WGeO4 in Pnna by DFT-r2SCAN -> longest distance from W to its first shell of neighbours 2.085 Å
Ti4SeS3Te4 in Cm, no. 8 by r²SCAN+D3(BJ) -> density of states within about 0.4 eV of the Fermi level 0.361 states/eV per atom